cubic Nb (No. 229), O in an interstitial site at the mixed dislocation with b = (1/2)⟨111⟩ and a 71° angle between line and Burgers vector, Burgers vector 1/2⟨111⟩, line along ⟨111⟩, glide plane (110), one defect per 8.5 Å of line
functional: r2SCAN on PBEsol geometries
remark: this method missed its lab check in other metals
defect–dislocation interaction energy, with attraction counted as positive: 0.13 eV

hexagonal AlN (No. 186), interstitial Be atom at an edge-type threading dislocation (a-type), Burgers vector 1/3⟨11-20⟩, line along [0001], glide plane (1-100), core structure: 4 ring, one defect per 10.0 Å of line
functional: dielectric-dependent r2SCAN hybrid on r2SCAN geometries
remark: the same calculation in r2SCAN missed its lab check in Si; the clean core has a lower form, which was corrected for
defect–dislocation interaction energy at E_F = E_g/2 above the VBM, attraction counted as positive, charge 0 at the core and +2 in bulk: 4.26 eV

cubic Si (No. 227), interstitial Ti at a vacancy Frank partial dislocation, Burgers vector 1/3⟨111⟩, line along ⟨110⟩, fault plane (111), core structure: 5/7 ring, with every atom fourfold, one defect per 15.4 Å of line
functional: r²SCAN
remark: this method missed its lab check; an electronic state is unsure
E_b to the dislocation (E_b > 0 attractive), E_F − E_VBM = 0.15 eV: 0.65 eV
E_b to the dislocation (E_b > 0 attractive), E_F − E_VBM = 0.54 eV: 0.92 eV

InP (F-43m), Si on P's site at the P core of the Lomer edge dislocation, Burgers vector 1/2⟨110⟩, line along ⟨110⟩, glide plane (001), core structure: 5/7 ring, one defect per 16.7 Å of line
functional: r²SCAN
remark: this method missed its lab check in Si; includes the potential of a charged line, which depends on the cell; the crystal between the cell's cores is strongly sheared
binding energy to the dislocation in charge state -1 (positive = attractive): 0.86 eV

SiC (F-43m), In on Si's site at the Si core of the Lomer edge dislocation, Burgers vector 1/2⟨110⟩, line along ⟨110⟩, glide plane (001), core structure: 5/7 ring, one defect per 12.3 Å of line
functional: r²SCAN
remark: this method missed its lab check in Si; the crystal between the cell's cores is strongly sheared
binding energy to the dislocation in charge state -1 (positive = attractive): 1.75 eV
binding energy to the dislocation in charge state 0 (positive = attractive): 1.99 eV

GaAs (F-43m), Ge on As's site at the As core of the Lomer edge dislocation, Burgers vector 1/2⟨110⟩, line along ⟨110⟩, glide plane (001), core structure: 5/7 ring, one defect per 16.0 Å of line
functional: HSE06 on r2SCAN geometries
remark: the same calculation in r2SCAN missed its lab check in Si; includes the potential of a charged line, which depends on the cell; the crystal between the cell's cores is strongly sheared
E_b to the dislocation (E_b > 0 attractive), E_F − E_VBM = 0.28 eV: 0.78 eV
E_b to the dislocation (E_b > 0 attractive), E_F − E_VBM = 0.69 eV: 0.78 eV

cubic Ta (No. 229), Si replacing Ta at a ⟨100⟩ dislocation of edge character, Burgers vector ⟨100⟩, line along ⟨011⟩, glide plane (011), one defect per 9.3 Å of line
functional: PBEsol
remark: the same calculation in r2SCAN missed its lab check
defect–dislocation interaction energy, with attraction counted as positive: 2.23 eV

hexagonal GaN (No. 186), Li substituting for Ga at an a-type threading edge dislocation (TED), Burgers vector 1/3⟨11-20⟩, line along [0001], glide plane (1-100), core structure: 8 ring, one defect per 10.4 Å of line
functional: r²SCAN
remark: this method missed its lab check in Si; the clean core has a lower form, which was corrected for
E_b to the dislocation (E_b > 0 attractive), E_F − E_VBM = 0.5 eV: 2.22 eV
E_b to the dislocation (E_b > 0 attractive), E_F − E_VBM = 2.03 eV: 1.49 eV

hexagonal ZnO (No. 186), Cu substituting for Zn at an a-type threading edge dislocation (TED), Burgers vector 1/3⟨11-20⟩, line along [0001], glide plane (1-100), core structure: 8 ring, one defect per 10.4 Å of line
functional: r²SCAN
remark: this method missed its lab check in Si
E_b to the dislocation (E_b > 0 attractive), E_F − E_VBM = 0.18 eV: 0.87 eV
E_b to the dislocation (E_b > 0 attractive), E_F − E_VBM = 1.19 eV: 0.87 eV

cubic ZnS (No. 216), S-site N in the core of the 30° S-core Shockley partial, Burgers vector 1/6⟨112⟩, line along ⟨110⟩, glide plane (111), core structure: glide set, unreconstructed, one defect per 15.2 Å of line
functional: HSE06 on r2SCAN geometries
remark: the same calculation in r2SCAN missed its lab check in Si; includes the potential of a charged line, which depends on the cell
E_b to the dislocation (E_b > 0 attractive), E_F − E_VBM = 1.42 eV: 0.67 eV
E_b to the dislocation (E_b > 0 attractive), E_F − E_VBM = 3.14 eV: -0.44 eV

cubic Au (No. 225), Pd solute substituting for Au at the 60° dislocation with Burgers vector 1/2⟨110⟩, Burgers vector 1/2⟨110⟩, line along ⟨110⟩, glide plane (111), one defect per 8.7 Å of line
functional: r2SCAN on PBEsol geometries
remark: this method missed its lab check in other metals; only the best place tried, as it's hardly bound or is repelled
defect–dislocation interaction energy, with attraction counted as positive: 0.02 eV

cubic Mo (No. 229), Nb replacing Mo at a ⟨100⟩ dislocation of edge character, Burgers vector ⟨100⟩, line along ⟨011⟩, glide plane (011), one defect per 8.9 Å of line
functional: r2SCAN on PBEsol geometries
remark: this method missed its lab check in other metals
defect–dislocation interaction energy, with attraction counted as positive: 0.28 eV